DFT results

[RPBE ΔSCF on r2SCAN+rVV10 geometries] uncovered (111) face of iridium, S atom (bonded to 2 O, and to 2 Ir of the surface) of intact adsorbed SO2, θ = 0.98 nm⁻² (remark: not checked against measurements): work-function-corrected S 2p3/2 binding energy shift vs. S with 2 bonded O neighbours in SO2 vapour (Φ of the adsorbate-free surface added) = -3.98 eV
[HSE06 ΔSCF on r2SCAN+rVV10 geometries] bare monoclinic HfO2(-111), S atom (in C2H5S; bonded to C, and to Hf of the surface; accepting an H bond from O) of reacted EtSH (split into C2H5S (on Hf) and H (on O)), coverage 0.76 per nm² (remark: not checked against measurements; other products may be lower): S 2p3/2 binding energy minus that of S attached to H and C in gaseous CH3CH2SH = -2.70 eV
[HSE06 ΔSCF on r2SCAN+rVV10 geometries] amorphous SiO2 with 4.1 OH per nm², S atom (bonded to O and Si of the surface) of adsorbed atomic S, coverage 0.69 per nm² (remark: not checked against measurements; one small patch, and a learned potential made the glass; the surface is metastable, as it has a lower form; a bond of the surface opens): ΔBE(S 2p3/2) vs. gas-phase H2S (reference S bonded to 2 H) = -0.23 eV
[PBEsol ΔSCF on r2SCAN+rVV10 geometries] monoclinic ZrO2(-111) hydroxylated to 4.5 bridged OH groups/nm², S atom (in SH; bonded to H, and to 2 Zr of the surface; accepting an H bond from O) of reacted H2S (split into SH (on Zr) and H (on O)), θ = 0.75 nm⁻² (remark: not checked against measurements; other products may be lower): ΔBE(S 2p3/2) vs. gas-phase H2S (reference S bonded to 2 H) = -3.64 eV
[HSE06 ΔSCF on r2SCAN+rVV10 geometries] dimerized Si(100) (2×1) fully covered by OH/H pairs, one per dimer, with the OH groups in line along one side of the row, S atom (in CH4O2S, which has no bond to the surface; bonded to 2 O and C) of reacted MeSO3H (split into CH4O2S (with no bond to the surface) and O (on Si)), θ = 0.85 nm⁻² (remark: not checked against measurements; other products may be lower): EB(S 2p3/2) − EB(S 2p3/2, S bonded to 3 O and C in gas-phase MeSO3H) = -4.17 eV
[PBEsol ΔSCF on r2SCAN+rVV10 geometries] hydroxylated (0001) surface of α-Al2O3 with a bridging OH density of 15.3 nm⁻², S atom (bonded to O of the surface; accepting 2 H bonds from O) of adsorbed atomic S, θ = 0.73 nm⁻² (remark: not checked against measurements; less sure, as electrons probably drifted into a level that the hole pulls down): ΔBE(S 2p3/2) vs. gas-phase H2S (reference S bonded to 2 H) = -3.93 eV
[PBEsol ΔSCF on r2SCAN+rVV10 geometries] uncovered (111) face of CoSi2 with a terminal silicon–cobalt–silicon trilayer, S atom (bonded to 2 C, and to Co of the surface) of intact adsorbed thiophene, θ = 0.91 nm⁻² (remark: not checked against measurements): core-level S 2p3/2 binding-energy shift (relative to S bonded to 2 C in gaseous thiophene, after adding the adsorbate-free surface's work function) = -1.13 eV